We ran PBEsol on the band of the bend of OH bonded to Si (6 modes per cell) at the reacting site before the step O-H* + HfCl4 → O-HfCl3* + HCl on α-quartz SiO2(10-10) with 7.6 vicinal silanols per nm² (1.3 nm² cell) (remark: not checked against measurements) and found that its infrared intensity (per cell, field normal to the surface) is 150 km/mol.